Calculated properties

Crystal	Symmetry	System	Theory	Remark	Result	experiment
rhombohedral MgCd3Te4	R3m, No. 160	Ga(Cd) (site 2 of 3), 1 in 12	PET-OMat-S (machine-learned potential)	-	substitution energy 0.66 eV	-
monoclinic Ge4SOSeTe	Pm, No. 6	-	r²SCAN+rVV10	doubtful: the cell and its end members may not have kept one structure	energy of mixing from Ge4S2SeTe and Ge4O2SeTe in the Pm structure 27.71 meV/atom	-
rock-salt TiN	Fm-3m	Cl substituting for N, 1 in 16	PBE	doubtful: it includes the strain energy of another functional's geometry	substitution energy 3.98 eV	-
trigonal Sr2CaHg3	P-3m1, No. 164	-	r2SCAN	-	density of states within about 0.4 eV of the Fermi level 0.603 states/eV per atom	-
Sc2In2GaN5	Cm	neutral N interstitial, 30-atom cell, from the pure elements	PBE	doubtful: it includes the strain energy of another functional's geometry	formation energy 3.13 eV	-
LaBO3	-	(010) film, about 8 Å thick, with Se for the outermost O	PBEsol	-	electron affinity 3.50 eV	-
monoclinic Ga2PAs(100)	C2/m, No. 12	6.6 Å film	PBE	-	surface energy 0.61 J/m2	-
orthorhombic Fe2CoNi(110)	Pmmm, No. 47	6.1 Å film	SevenNet-l3i5 (machine-learned potential)	-	surface energy 2.35 J/m2	-
monoclinic Ti2WSi2Ge4	C2, No. 5	-	PET-OMAD-S (machine-learned potential)	-	transverse speed of sound in a polycrystal 3.639 km/s; elastic Debye temperature 489.4 K	-
Ba2ZnO3	C2/c	neutral O vacancy (site 3 of 4), 24-atom cell	PBEsol	-	calculated widest gap near the Fermi level 1.444 eV; calculated gap between filled and empty levels 1.444 eV	-
tetragonal MgHfN2(110)	I-42d, No. 122	8.6 Å film	r2SCAN	doubtful: it includes the strain energy of another functional's geometry	surface energy 1.97 J/m2	-
ScLaBiFeO6	R3	-	PBEsol	not the ground state	bulk modulus 120 GPa	-
WMoTe4	-	Ta(Mo) in a sheet, 25% Ta	PBE	-	height between the outermost atoms 4.238 Å; mean distance from the doped site to its 8 nearest neighbours 2.845 Å; change in area per atom -0.035 %	-
BaLaFe2O6	Fm-3m	-	PBEsol	-	density of states within about 0.4 eV of the Fermi level 0.356 states/eV per atom; spin polarisation near the Fermi level -47.11 %; largest spin moment on one atom 2.715 μB	-
orthorhombic TaWMo	Fmm2, No. 42	-	PBE	-	volume 16.7 Å³/atom	-
MoPt2-type VPt2	Immm	(010) surface, 7.6 Å film	PET-OMat-S (machine-learned potential)	-	surface energy 2.54 J/m2	-
orthorhombic CoNi2Si6	Immm, No. 71	-	PBEsol	-	volume 12.7 Å³/atom	-
BiSb3	Fm-3m	-	PBE	doubtful: it includes the strain energy of another functional's geometry	energy of mixing from Sb and Bi in the Im-3m structure 3.930 meV/atom	-
monoclinic Mg3ZnSi4O12	C2, No. 5	-	PBEsol	-	mean electronic relative permittivity 2.935; long-wavelength refractive index (mean over directions) 1.713	-
trigonal InAlN2(11-20)	P3m1, No. 156	8.3 Å film	PBE	-	electron affinity 4.24 eV	-
orthorhombic Sc3InN4	Pmmm, No. 47	-	r2SCAN	-	calculated widest gap near the Fermi level 1.109 eV; calculated gap between filled and empty levels 1.109 eV	-
orthorhombic Ta3TiSi8	C222, No. 21	neutral H(i), 24-atom cell, from the pure elements	PET-OMat-S (machine-learned potential)	-	formation energy 1.15 eV	-
monoclinic NbAs2(100)	C2/m, No. 12	16.3 Å film	PBEsol	-	mean distance to the nearest neighbour 2.605 Å; distance between the film's outermost nuclei 14.54 Å; shortest distance between two atoms 2.472 Å	-
10H-PbI2	-	nanosheet, 1 layer	HSE06@PBE	-	electron affinity 3.59 eV	-
hexagonal Ti(0001)	P6/mmm, No. 191	7.5 Å film	PBEsol	-	calculated band gap 0.00 eV	bulk Ti (P63/mmc): band gap 0 eV (a metal, no gap)
tetragonal Ag6InSn	P4/mmm, No. 123	Zn(Sn), 1 in 4	PBE	-	lattice constant a 4.233 Å; lattice constant c 8.450 Å; mean distance from the doped site to its 12 nearest neighbours 2.939 Å; change in volume per atom -1.369 %	-
trigonal Mg2H2O3	P-3m1, No. 164	-	PBE+D3(BJ)	-	calculated band gap 4.08 eV	-
tetragonal WNi	P4/mmm, No. 123	-	LDA	-	density of states within about 0.2 eV of the Fermi level 0.918 states/eV per atom	-
Ba2SnO4	-	(001)-oriented film, about 13 Å thick, with Pb for the outermost Ba	r2SCAN	-	electron affinity 2.43 eV	-
cubic Pt4AlGa7	P-43m, No. 215	-	r2SCAN	-	volume 17.3 Å³/atom	-
rhombohedral LiCuHBr(11-20)	R3m, No. 160	3.8 Å film	PBE	-	surface energy 0.04 J/m2	-
rhombohedral Al2PAs	R3m, No. 160	-	vdW-DF-cx	-	hole mass (harmonic mean over directions) 0.284 m_e	-